Q: What does PBEsol give for Sr2TiSnO6 (space group Fm-3m) (remark: doubtful)?
A: The hole effective mass m<sub>h</sub>* harmonically averaged over directions is 1.091 m₀.